Within r²SCAN, the (100) surface of zirconium titanium nitride Zr<sub>2</sub>TiN [Immm] (6.6 Å film) is found to have an average nearest-neighbor distance ⟨d<sub>NN</sub>⟩ of 2.121 angstrom, a slab thickness between the outermost nuclei of 5.101 angstrom and a minimum distance between any two atoms of 2.042 angstrom.
Within r²SCAN, the (11-20) surface of Ca<sub>4</sub>Ag<sub>2</sub>ZnGa intermetallic [R-3m] (7.7 Å film) is found to have an average nearest-neighbor distance ⟨d<sub>NN</sub>⟩ of 3.074 angstrom, a slab thickness between the outermost nuclei of 5.255 angstrom and a minimum distance between any two atoms of 2.967 angstrom.
The (110) surface of Fe<sub>2</sub>AgAl<sub>3</sub> intermetallic [P4/mmm] (8.1 Å film) was studied in PBEsol, where its average nearest-neighbor distance ⟨d<sub>NN</sub>⟩ equals 2.507 angstrom, its slab thickness between the outermost nuclei equals 6.264 angstrom and its minimum distance between any two atoms equals 2.438 angstrom.
Within r²SCAN, the (101) surface of CuInSn intermetallic [P4<sub>2</sub>/mmc] (3.6 Å film) is found to have an average nearest-neighbor distance ⟨d<sub>NN</sub>⟩ of 2.686 angstrom, a slab thickness between the outermost nuclei of 1.754 angstrom and a minimum distance between any two atoms of 2.660 angstrom.
The (010) surface of Fe<sub>2</sub>GeO<sub>5</sub> [Cmcm] (9.8 Å film) was studied in r²SCAN, where its average nearest-neighbor distance ⟨d<sub>NN</sub>⟩ equals 1.869 angstrom, its slab thickness between the outermost nuclei equals 8.807 angstrom and its minimum distance between any two atoms equals 1.775 angstrom.
Within r²SCAN, the (110) surface of ZrRuCoGa intermetallic [F-43m] (10.8 Å film) is found to have an average nearest-neighbor distance ⟨d<sub>NN</sub>⟩ of 2.586 angstrom, a slab thickness between the outermost nuclei of 8.827 angstrom and a minimum distance between any two atoms of 2.471 angstrom.
Within PBEsol, the (11-20) surface of IrRhCoCu [P3m1] (7.9 Å film) is found to have an average nearest-neighbor distance ⟨d<sub>NN</sub>⟩ of 2.473 angstrom, a slab thickness between the outermost nuclei of 6.487 angstrom and a minimum distance between any two atoms of 2.413 angstrom.
Within PBEsol, a (101) slab of cadmium oxide (CdO) (about 10 Å thick, with Mg for the outermost Cd) is found to have an average nearest-neighbor distance ⟨d<sub>NN</sub>⟩ of 2.025 angstrom, a thickness t measured between outermost atomic centres of 8.300 angstrom and a distance from a substituted site to the nearest host atom in the film of 1.877 angstrom.
The (001) surface of TiMoAl<sub>4</sub> intermetallic [Imma] (12.1 Å film) was studied in r²SCAN, where its average nearest-neighbor distance ⟨d<sub>NN</sub>⟩ equals 2.663 angstrom, its slab thickness between the outermost nuclei equals 10.28 angstrom and its minimum distance between any two atoms equals 2.609 angstrom.
Within r²SCAN, the (11-20) surface of indium gallium arsenide InGaAs<sub>2</sub> [R-3m] (9.6 Å film) is found to have an average nearest-neighbor distance ⟨d<sub>NN</sub>⟩ of 2.585 angstrom, a slab thickness between the outermost nuclei of 8.604 angstrom and a minimum distance between any two atoms of 2.461 angstrom.
The (010) surface of TaNbMo<sub>2</sub> intermetallic [Cmm2] (6.9 Å film) was studied in r²SCAN, where its average nearest-neighbor distance ⟨d<sub>NN</sub>⟩ equals 2.717 angstrom, its slab thickness between the outermost nuclei equals 4.637 angstrom and its minimum distance between any two atoms equals 2.680 angstrom.
The (010) surface of platinum silver oxide PtAgO<sub>2</sub> [C2/m] (7.7 Å film) was studied in r²SCAN, where its average nearest-neighbor distance ⟨d<sub>NN</sub>⟩ equals 2.011 angstrom, its slab thickness between the outermost nuclei equals 6.133 angstrom and its minimum distance between any two atoms equals 1.930 angstrom.
Within r²SCAN, the (010) surface of LaYPt<sub>2</sub> intermetallic [Amm2] (11.5 Å film) is found to have an average nearest-neighbor distance ⟨d<sub>NN</sub>⟩ of 2.884 angstrom, a slab thickness between the outermost nuclei of 9.713 angstrom and a minimum distance between any two atoms of 2.788 angstrom.
Within r²SCAN, the (010) surface of hafnium molybdenum silicide Hf<sub>2</sub>Mo<sub>3</sub>Si<sub>4</sub> [P2<sub>1</sub>/c] (6.7 Å film) is found to have an average nearest-neighbor distance ⟨d<sub>NN</sub>⟩ of 2.511 angstrom, a slab thickness between the outermost nuclei of 5.186 angstrom and a minimum distance between any two atoms of 2.372 angstrom.
A (10-10) slab of Y<sub>3</sub>Ni<sub>2</sub>CuAl<sub>3</sub> intermetallic (about 12 Å thick (on the ordered crystal's own axes), with La for the outermost Y) was studied in PBEsol, where its average nearest-neighbor distance ⟨d<sub>NN</sub>⟩ equals 2.636 angstrom, its thickness t measured between outermost atomic centres equals 11.11 angstrom and its distance from a substituted site to the nearest host atom in the film equals 2.801 angstrom.
The (0001) surface of Fe<sub>7</sub>Ni<sub>2</sub> intermetallic [P-3m1] (7.3 Å film) was studied in r²SCAN, where its average nearest-neighbor distance ⟨d<sub>NN</sub>⟩ equals 2.384 angstrom, its slab thickness between the outermost nuclei equals 6.350 angstrom and its minimum distance between any two atoms equals 2.355 angstrom.
The (100) surface of lanthanum gold gallium silicide LaAu<sub>2</sub>GaSi [P4/nmm] (10.8 Å film) was studied in r²SCAN, where its average nearest-neighbor distance ⟨d<sub>NN</sub>⟩ equals 2.655 angstrom, its slab thickness between the outermost nuclei equals 8.978 angstrom and its minimum distance between any two atoms equals 2.434 angstrom.
Within HSE06+D3, a freestanding sheet of S<sub>4</sub>SnTe [P2/m] (4 layers) is found to have an average nearest-neighbor distance ⟨d<sub>NN</sub>⟩ of 2.580 angstrom, a thickness t measured between outermost atomic centres of 21.36 angstrom and an average interlayer spacing of 6.118 angstrom.
Within r²SCAN, the (110) surface of BaIrIn<sub>2</sub> intermetallic [Cmcm] (8.2 Å film) is found to have an average nearest-neighbor distance ⟨d<sub>NN</sub>⟩ of 2.800 angstrom, a slab thickness between the outermost nuclei of 6.626 angstrom and a minimum distance between any two atoms of 2.665 angstrom.
Within r²SCAN, the (11-20) surface of InAlTe2 [R3m] (6.1 Å film) is found to have an average nearest-neighbor distance ⟨d<sub>NN</sub>⟩ of 2.765 angstrom, a slab thickness between the outermost nuclei of 4.976 angstrom and a minimum distance between any two atoms of 2.586 angstrom.
Within PBEsol, the (110) surface of manganese ruthenium cobalt silicide MnRuCoSi [F-43m] (6.1 Å film) is found to have an average nearest-neighbor distance ⟨d<sub>NN</sub>⟩ of 2.412 angstrom, a slab thickness between the outermost nuclei of 4.297 angstrom and a minimum distance between any two atoms of 2.330 angstrom.
Within r²SCAN, the (110) surface of MoNi2Al [P4/mmm] (7.6 Å film) is found to have an average nearest-neighbor distance ⟨d<sub>NN</sub>⟩ of 2.410 angstrom, a slab thickness between the outermost nuclei of 6.160 angstrom and a minimum distance between any two atoms of 2.315 angstrom.
Within PBEsol, the (010) surface of Mn3Fe2Co [Cmm2] (7.9 Å film) (remark: doubtful) is found to have an average nearest-neighbor distance ⟨d<sub>NN</sub>⟩ of 2.338 angstrom, a slab thickness between the outermost nuclei of 6.371 angstrom and a minimum distance between any two atoms of 2.241 angstrom.
Within r²SCAN, the (11-20) surface of strontium nickel germanide Sr<sub>2</sub>NiGe [R3m] (6.3 Å film) is found to have an average nearest-neighbor distance ⟨d<sub>NN</sub>⟩ of 2.697 angstrom, a slab thickness between the outermost nuclei of 4.389 angstrom and a minimum distance between any two atoms of 2.294 angstrom.
The (100) surface of nickel(II) telluride (NiTe) [I4/m] (13.6 Å film) was studied in r²SCAN, where its average nearest-neighbor distance ⟨d<sub>NN</sub>⟩ equals 2.506 angstrom, its slab thickness between the outermost nuclei equals 12.11 angstrom and its minimum distance between any two atoms equals 2.417 angstrom.
The (100) surface of rubidium difluoroiodate (RbIO<sub>2</sub>F<sub>2</sub>) [Pca2<sub>1</sub>] (8.4 Å film) was studied in HSE06, where its average nearest-neighbor distance ⟨d<sub>NN</sub>⟩ equals 2.031 angstrom, its slab thickness between the outermost nuclei equals 7.467 angstrom and its minimum distance between any two atoms equals 1.759 angstrom.
The (11-20) surface of YScCu2Ga2 [P-3m1] (4.2 Å film) was studied in r²SCAN, where its average nearest-neighbor distance ⟨d<sub>NN</sub>⟩ equals 2.567 angstrom, its slab thickness between the outermost nuclei equals 2.262 angstrom and its minimum distance between any two atoms equals 2.445 angstrom.
The (100) surface of calcium palladium gallium germanide CaPd<sub>2</sub>GaGe [P4/nmm] (6.2 Å film) was studied in r²SCAN, where its average nearest-neighbor distance ⟨d<sub>NN</sub>⟩ equals 2.599 angstrom, its slab thickness between the outermost nuclei equals 4.450 angstrom and its minimum distance between any two atoms equals 2.420 angstrom.
The (010) surface of orthorhombic cobalt diselenide [Pnnm] (17.2 Å film) was studied in r²SCAN, where its average nearest-neighbor distance ⟨d<sub>NN</sub>⟩ equals 2.336 angstrom, its slab thickness between the outermost nuclei equals 16.18 angstrom and its minimum distance between any two atoms equals 2.235 angstrom.
Within HSE06, the (10-11) surface of A-type yttrium oxide [P-3m1] (5.5 Å film) is found to have an average nearest-neighbor distance ⟨d<sub>NN</sub>⟩ of 2.127 angstrom, a slab thickness between the outermost nuclei of 4.157 angstrom and a minimum distance between any two atoms of 2.048 angstrom.
The (100) surface of Y2ScAu [Imm2] (10.7 Å film) was studied in r²SCAN, where its average nearest-neighbor distance ⟨d<sub>NN</sub>⟩ equals 2.873 angstrom, its slab thickness between the outermost nuclei equals 9.029 angstrom and its minimum distance between any two atoms equals 2.653 angstrom.
Within r²SCAN, the (10-10) surface of lithium iridium fluoride LiIrF<sub>6</sub> [R-3] (4.5 Å film) is found to have an average nearest-neighbor distance ⟨d<sub>NN</sub>⟩ of 1.872 angstrom, a slab thickness between the outermost nuclei of 6.691 angstrom and a minimum distance between any two atoms of 1.839 angstrom.